Calculated properties

- Ti10AlGa (space group C2/m): LDA (remark: doubtful: it includes the strain energy of another functional's geometry) energy of mixing from Ti5Al and Ti5Ga in the Cmmm structure 0.871 meV/atom